DFT results

CaCd3O4 (Cmmm), (010) surface by r2SCAN+rVV10 (remark: from the mean of two faces 0.7 eV apart) => semilocal electron affinity 3.95 eV, semilocal ionisation energy 4.73 eV